CF3C2H4SH adsorbed on methylated a-SiO₂ slab modeling SiOCH, bearing 2.8 Si-CH₃ groups and 1.4 OH groups per nm² (1.45 nm² cell, gas at 10 Pa) was studied in transition-state theory on r²SCAN+rVV10 (remark: not checked against measurements; one patch of a glass that a learned potential made; the slab may have a lower form), where its log10 of the equilibrium fractional coverage of the molecular (non-dissociated) precursor state at 250 °C, ignoring its reactions equals -7.0. Within r²SCAN-D4//ωB97X-D3(BJ), the gas-phase dissociative ionization e⁻ + NMe3 → CH2NMe2 + H⁺ + 2 e⁻ (parent molecule: trimethylamine) is found to have a thermochemical threshold E_th(0 K) of 17.30 eV. Within r²SCAN+rVV10, Si2Cl6 adsorbed on a full inhibitor layer of butanethiol (bound by BuSH → C4H9* + S* + ½ H2; 2.7 per nm²) on clean W(110) (1.48 nm² cell) (remark: not checked against measurements) is found to have an energy of molecular adsorption, with negative values meaning bound of -0.66 eV. Sn substituting for one Ti atom at a depth of 1.0 Å in Si-terminated C54 TiSi₂(111) (axes a < b < c, Sn relaxes off the site) was studied in rev-vdW-DF2 (remark: the clean surface is partly reconstructed), where its Sn height above the topmost atoms of the clean surface equals 1.15 Å, its off-site relaxation distance of tin equals 2.15 Å, its nearest-neighbor Sn–Si distance equals 2.70 Å, its atoms-in-molecules (AIM) charge of tin equals 0.34 e and its maximum displacement of the host atoms equals 0.29 Å. Within r²SCAN, Si3Ge (P-4m2) with C on 2.08% of the Si sites (7.5×10²⁰ cm⁻³) (ordered alloy, periodic array of neutral dopants, site beside 4 Si, at the undoped r2SCAN lattice, site symmetry -42m, no spin-orbit coupling) (remark: not checked against measurements; another form is close in energy, and other methods may prefer it) is found to have a number of delocalized host-band carriers per dopant atom of 0.00. Within r²SCAN, substitutional Mn in Si (net spin 4 μB at charge -1 and 5 μB at charge -2) (remark: one charge would lose its carrier to a band) is found to have a ΔQ (-1/-2) of 1.45 amu^½ Å and a peak atomic displacement for the -1/-2 charge-state pair of 0.08 Å. gaseous Ti(MeCp)F3 (name: trifluoro(methylcyclopentadienyl)titanium) was studied in ωB97M-V without VV10//ωB97X-D3(BJ) (remark: not checked against measurements), where its rotationally averaged electronic polarisability in the static limit equals 14.3 Å3. Within HSE06-D3(BJ)//r²SCAN+rVV10, the reaction Sn* + 2 BBr3(g) → [2 B in Sn's place, with 2 Br adsorbed]* + SnBr4(g) at a top Sn atom (originally bonded to 5 O) on bare (110) surface of rutile SnO₂ (1.29 nm² cell) (remark: not checked against measurements; sensitive to the slab's thickness) is found to have a conversion energy ΔE_conv of -5.86 eV. A Zr vacancy in zircon (ZrSiO₄) (charge +1, spin 1/2, about C1 symmetry, nucleus: Si with 4 O at 1.62 to 1.63 Å, 3.47 Å from the atom with the most spin) was studied in HSE (remark: the state is in doubt; the isotropic part lacks core polarization), where its eigenvalue of A(²⁹Si) closest to zero equals 0.18 MHz, its ²⁹Si hyperfine parameter A_2 (principal values ordered by magnitude) equals 1.28 MHz and its ²⁹Si HF tensor principal value A_ii (largest in magnitude) equals 1.33 MHz. Within scalar-relativistic CCSD(T), an isolated pair of neutral As and Tc atoms (lowest electronic state found, relative to the separate atoms) (remark: not checked against measurements) is found to have an interatomic potential energy U(r) at r = 0.45 Å of 3002.7 eV, an interatomic potential energy U(r) at r = 0.5 Å of 2175.4 eV, an interatomic potential energy U(r) at r = 0.6 Å of 1144.5 eV, an interatomic potential energy U(r) at r = 0.7 Å of 653.5 eV, an interatomic potential energy U(r) at r = 0.8 Å of 399.0 eV and an interatomic potential energy U(r) at r = 0.9 Å of 252.5 eV. Within r²SCAN, interstitial-type O defect near the boundary of non-crystalline Al₂O₃ on non-crystalline InGaZn₄O₇ (2.3 Å into the amorphous Al2O3 from interface 2, bonded to 3 Al at charge 0, bonded to 3 Al at charge -2) (remark: one site in one model; a metastable level in HSE06; the defect moves or rebonds away from this site; not converged with the cell's size; the same calculation in HSE06 missed its lab check) is found to have a thermodynamic charge-state transition energy (0/-1) measured from the valence band top of amorphous InGaZn₄O₇ of 0.74 eV and a thermodynamic charge-state transition energy (-1/-2) measured from the valence band top of amorphous InGaZn₄O₇ of 0.61 eV. Within r²SCAN with HSE06 band edges, the Cu interstitial in tetragonal MgF₂ (remark: a lower state may be missing; a charge may not be stable; the carriers may be the host's own) is found to have a max. stable charge state q of 3 e. Within r²SCAN + T-matrix and Boltzmann transport, substitutional H in cubic diamond (C) (charge +1, H relaxed off the site, no free-carrier scattering, 1e20 defects/cm³) (remark: this method missed its lab check on dopants that give free carriers) is found to have a κ_L at 200 K of 1330 W/m·K, a κ_L at 400 K of 512 W/m·K and a κ_L at 600 K of 411 W/m·K. The reaction Ru(PhEt)(Et-chd) → Ru(PhEt)* + Et-chd (Ru(PhEt)(Et-chd) = (1-ethyl-1,4-cyclohexadiene)(ethylbenzene)ruthenium) at a full inhibitor layer of butanal (bound by butanal → C4H8O*; 0.9 per nm²) on amorphous Si₃N₄ film surface with NH₂ and NH site densities of 4.3 and 4.3 nm⁻², respectively (1.16 nm² cell, gas at 10 Pa) was studied in transition-state theory on optB88-vdW//r²SCAN+rVV10 (remark: not checked against measurements; from a constrained structure, not a true saddle; its edge-sharing tetrahedra may be unusually reactive; one patch of a glass that a learned potential made; the slab has a lower form; with estimated vibrations), where its log10(r_net / s⁻¹) per site at 150 °C, competing reactions neglected equals -14.4, its log10(r_net / s⁻¹) per site at 250 °C, competing reactions neglected equals -10.6 and its log10(r_net / s⁻¹) per site at 350 °C, competing reactions neglected equals -8.1. The non-dissociated screw dislocation in Ge (Fd3̄m, cubic) (Burgers vector 1/2⟨110⟩, line along ⟨110⟩, core structure: glide set, reconstructed with a double period, dipole array with cores 20 Å apart) was studied in dielectric-dependent r²SCAN hybrid on r²SCAN geometries (remark: the same calculation in r2SCAN missed its lab check; an electronic state is unsure; the lowest core is split in two, so its energy depends on the cell), where its dislocation core energy difference from the r2SCAN lowest-energy core reconstruction equals 0.063 eV/Å. A Cl atom (in Cl2Si; bonded to Si) of reacted SiHCl3 (split into Cl2Si (on O and Ru), H (on Ru) and Cl (on Ru)) on Ru(0001) surface with a 1/4 ML p(2×2) oxygen adlayer in hcp hollow sites (coverage 0.99 per nm²) was studied in r²SCAN+rVV10 (remark: other products may be lower), where its bonded Cl–Si distance equals 2.05 Å and its height h above the top non-H atom of the adsorbate-free slab equals 2.7 Å.